First-principles data

| Compound | Symmetry | Case | Functional | Result |
|---|---|---|---|---|
| hexagonal K6InTe4Cl | P63mc, no. 186 | - | r2SCAN | refractive indices for light polarised (across c) 1.977; refractive indices for light polarised (along c) 1.999 |
| CsCl-type CsI | Pm-3m, no. 221 | - | r²SCAN+rVV10 | rms displacement along one axis at 298 K (Cs) 0.169 Å; rms displacement along one axis at 298 K (I) 0.158 Å |
| monoclinic TeSeO4 | Cc, no. 9 | electron transport | HSE06 + SOC | highest power factor over relaxation time (300 K) 17 ×10¹⁰ W/(m K² s); highest power factor over relaxation time (600 K) 36 ×10¹⁰ W/(m K² s); highest power factor over relaxation time (900 K) 54 ×10¹⁰ W/(m K² s) |
| cubic NaWO3 | Pm-3m, no. 221 | - | r2SCAN | states at Fermi level with spin-orbit coupling 0.19 per eV per atom; cohesive energy with spin-orbit coupling 5.72 eV/atom |